crystal, system, functional, remark, transition level above valence band of 4H-SiC (+4/+2) [eV], transition level above valence band of 4H-SiC (+3/+2) [eV]
regular C-C bond with added 2 H near the interface of SiO2 on the polar faces of 4H-SiC (model 4), "distance from interface 1 1.1 Å, within 4H-SiC, (0001) Si-face in contact with SiO2", hybrid DFT (HSE06), one site in one model; one charge is only metastable; the passivant doesn't stay bonded at the defect; the defect moves or rebonds away from this site; this method missed its lab check, -0.87, -2.06